First-principles data

Formula & Case & Functional & Remark & Energy of the equally strained parent crystal relative to the unstrained bulk monoclinic (P21/c) phase [meV per cation] \\
\hline
free-standing ZrO$_2$ slab (parent phase: polar orthorhombic Pca21, orientation: (001), cation layers: 6) & polar c axis, -1.5% in-plane biaxial strain, unpassivated, face labels refer to the polarization before relaxation & LDA on r2SCAN+rVV10 geometries & not checked against measurements & 34.1 \\
free-standing Hf$_{0.5}$Zr$_{0.5}$O$_2$ slab (parent phase: polar orthorhombic Pca21, orientation: (001), cation layers: 6) & polar axis c, Hf and Zr in alternate planes, at -3% biaxial strain, bare, faces named by its polarization as cut & PBEsol on r2SCAN+rVV10 geometries & not checked against measurements & 141.2 \\
free-standing HfO$_2$ slab (parent phase: polar orthorhombic Pca21, orientation: (001), cation layers: 6) & polar c axis, +1.5% in-plane biaxial strain, unpassivated, face labels refer to the polarization before relaxation & r2SCAN on r2SCAN+rVV10 geometries & not checked against measurements & 77.1 \\